Calculations on ScZr2Si2 (space group No. 127) with G0W0@r2SCAN yield a hot-electron lifetime at 2 eV (G0W0) of 5.3 fs, a λ_IMFP of electrons at an energy of 2 eV (G0W0) of 1.7 nm, a λ_IMFP of electrons at an energy of 5 eV (G0W0) of 0.4 nm, an inelastic lifetime τ of 2 eV holes in the G0W0 approximation of 4.3 fs and a hole IMFP at 2 eV (G0W0) of 1.1 nm. Calculations on Ti3Ge2 (space group P4/mbm) with G0W0@r2SCAN yield a hot-electron lifetime at 2 eV (G0W0) of 5.3 fs, a λ_IMFP of electrons at an energy of 2 eV (G0W0) of 0.9 nm, a λ_IMFP of electrons at an energy of 5 eV (G0W0) of 0.3 nm, an inelastic lifetime τ of 2 eV holes in the G0W0 approximation of 4.9 fs and a hole IMFP at 2 eV (G0W0) of 1.5 nm. Calculations on rock-salt CdTe (space group No. 225) with G0W0@r2SCAN yield a hot-electron lifetime at 2 eV (G0W0) of 11.5 fs, a λ_IMFP of electrons at an energy of 2 eV (G0W0) of 13.8 nm, a λ_IMFP of electrons at an energy of 5 eV (G0W0) of 4.8 nm, an inelastic lifetime τ of 2 eV holes in the G0W0 approximation of 4.1 fs and a hole IMFP at 2 eV (G0W0) of 3.3 nm. With G0W0@r2SCAN, we obtain for Cu4Au3Al2 (space group No. 2) a hot-electron lifetime at 2 eV (G0W0) of 17.9 fs, a λ_IMFP of electrons at an energy of 2 eV (G0W0) of 14.8 nm, a λ_IMFP of electrons at an energy of 5 eV (G0W0) of 3.5 nm, an inelastic lifetime τ of 2 eV holes in the G0W0 approximation of 20.3 fs and a hole IMFP at 2 eV (G0W0) of 4.3 nm. With G0W0@r2SCAN, we obtain for SnTe2 (space group P-3m1) a hot-electron lifetime at 2 eV (G0W0) of 13.5 fs, a λ_IMFP of electrons at an energy of 2 eV (G0W0) of 7.4 nm, a λ_IMFP of electrons at an energy of 5 eV (G0W0) of 2.4 nm, an inelastic lifetime τ of 2 eV holes in the G0W0 approximation of 4.3 fs and a hole IMFP at 2 eV (G0W0) of 4.3 nm. With G0W0@r2SCAN, we obtain for SrCu5P3 (space group No. 63) a hot-electron lifetime at 2 eV (G0W0) of 15.5 fs, a λ_IMFP of electrons at an energy of 2 eV (G0W0) of 6.2 nm, a λ_IMFP of electrons at an energy of 5 eV (G0W0) of 1.3 nm, an inelastic lifetime τ of 2 eV holes in the G0W0 approximation of 5.6 fs and a hole IMFP at 2 eV (G0W0) of 1.2 nm. Calculations on CaAl2Si2 (space group No. 164) with G0W0@r2SCAN yield a hot-electron lifetime at 2 eV (G0W0) of 13.1 fs, a λ_IMFP of electrons at an energy of 2 eV (G0W0) of 8.3 nm, a λ_IMFP of electrons at an energy of 5 eV (G0W0) of 2.03 nm, an inelastic lifetime τ of 2 eV holes in the G0W0 approximation of 8.7 fs and a hole IMFP at 2 eV (G0W0) of 5.0 nm. Calculations on Ca3Cu4Sn4 (space group No. 71) with G0W0@r2SCAN yield a hot-electron lifetime at 2 eV (G0W0) of 9.8 fs, a λ_IMFP of electrons at an energy of 2 eV (G0W0) of 4.8 nm, a λ_IMFP of electrons at an energy of 5 eV (G0W0) of 0.8 nm, an inelastic lifetime τ of 2 eV holes in the G0W0 approximation of 5.9 fs and a hole IMFP at 2 eV (G0W0) of 1.6 nm. Calculations on LiSr4In3 (space group No. 166) with G0W0@r2SCAN yield a hot-electron lifetime at 2 eV (G0W0) of 5.5 fs, a λ_IMFP of electrons at an energy of 2 eV (G0W0) of 2.1 nm, a λ_IMFP of electrons at an energy of 5 eV (G0W0) of 0.7 nm, an inelastic lifetime τ of 2 eV holes in the G0W0 approximation of 1.7 fs and a hole IMFP at 2 eV (G0W0) of 0.6 nm. With G0W0@r2SCAN, we obtain for Nb2InB (space group No. 194) a hot-electron lifetime at 2 eV (G0W0) of 8.6 fs, a λ_IMFP of electrons at an energy of 2 eV (G0W0) of 3.6 nm, a λ_IMFP of electrons at an energy of 5 eV (G0W0) of 1.0 nm, an inelastic lifetime τ of 2 eV holes in the G0W0 approximation of 8.6 fs and a hole IMFP at 2 eV (G0W0) of 2.4 nm. Calculations on HgSn2As2 (space group No. 166) with G0W0@r2SCAN yield a hot-electron lifetime at 2 eV (G0W0) of 11.3 fs, a λ_IMFP of electrons at an energy of 2 eV (G0W0) of 9.2 nm, a λ_IMFP of electrons at an energy of 5 eV (G0W0) of 2.11 nm, an inelastic lifetime τ of 2 eV holes in the G0W0 approximation of 5.1 fs and a hole IMFP at 2 eV (G0W0) of 4.4 nm. With G0W0@r2SCAN, we obtain for Hf2NiN (space group Cmcm) a hot-electron lifetime at 2 eV (G0W0) of 6.4 fs, a λ_IMFP of electrons at an energy of 2 eV (G0W0) of 1.9 nm, a λ_IMFP of electrons at an energy of 5 eV (G0W0) of 0.7 nm, an inelastic lifetime τ of 2 eV holes in the G0W0 approximation of 4.3 fs and a hole IMFP at 2 eV (G0W0) of 0.56 nm. With G0W0@r2SCAN, we obtain for YNi2B2C (space group No. 139) a hot-electron lifetime at 2 eV (G0W0) of 7.0 fs, a λ_IMFP of electrons at an energy of 2 eV (G0W0) of 4.5 nm, a λ_IMFP of electrons at an energy of 5 eV (G0W0) of 1.4 nm, an inelastic lifetime τ of 2 eV holes in the G0W0 approximation of 6.5 fs and a hole IMFP at 2 eV (G0W0) of 1.24 nm. Calculations on PdPt4Sb2 (space group No. 140) (start: r²SCAN) with G0W0@r2SCAN yield a hot-electron lifetime at 2 eV (G0W0) of 8.9 fs, a λ_IMFP of electrons at an energy of 2 eV (G0W0) of 5.6 nm, an inelastic lifetime τ of 2 eV holes in the G0W0 approximation of 2.5 fs, a hole IMFP at 2 eV (G0W0) of 0.4 nm and a λ_IMFP of electrons at an energy of 5 eV (G0W0) of 1.38 nm. Calculations on Zr4CN (space group No. 74) (start: r²SCAN) with G0W0@r2SCAN yield a hot-electron lifetime at 2 eV (G0W0) of 4.8 fs, a λ_IMFP of electrons at an energy of 2 eV (G0W0) of 1.6 nm, an inelastic lifetime τ of 2 eV holes in the G0W0 approximation of 3.3 fs, a hole IMFP at 2 eV (G0W0) of 0.9 nm and a λ_IMFP of electrons at an energy of 5 eV (G0W0) of 0.4 nm. With G0W0@r2SCAN, we obtain for YCo2Ga3 (space group No. 191) (start: r²SCAN) a hot-electron lifetime at 2 eV (G0W0) of 5.3 fs, a λ_IMFP of electrons at an energy of 2 eV (G0W0) of 1.64 nm, an inelastic lifetime τ of 2 eV holes in the G0W0 approximation of 3.0 fs, a hole IMFP at 2 eV (G0W0) of 0.2 nm and a λ_IMFP of electrons at an energy of 5 eV (G0W0) of 0.6 nm.